First-principles data

SnZnLi$_{2}$S$_{4}$ (space group C2/m, no. 12) | r2SCAN+rVV10 | volume: 21.8 Å³ per atom